First-principles data

Task: estimate the HISS result for the point defect Co_Hf in m-hafnium(IV) oxide (spin magnetic moments of 5 and 4 μB in charge states 0 and -1, respectively) (remark: the same atoms are lower as another defect; such barriers missed their lab check, and real ones can be far lower).
Answer: electron capture barrier from Marcus theory (initial charge state 0) 2.46 eV

Task: estimate the hybrid DFT (HSE06) result for the H_i–V_Si center in Si (elemental silicon) (spin magnetic moments of 1 and 2 μB in charge states 0 and -1, respectively) (remark: the spin is unsure; the carrier changes its orbital on the way; such barriers missed their lab check, and real ones can be far lower).
Answer: electron capture barrier from Marcus theory (initial charge state 0) 0.01 eV and Marcus hole-capture barrier, q = -1 0.32 eV